DFT results

| compound | case | method | nearest-neighbor distance from the molecule's H to surface Ge [Å] | max. Δd/d0 of the molecule's Ge-H bonds on adsorption [%] |
|---|---|---|---|---|
| bare (100)-oriented Ge surface reconstructed into a p(2×2) pattern of tilted dimers | GeH4 adsorbed, cell footprint 1.28 nm² | r2SCAN+rVV10 | 1.95 | 5 |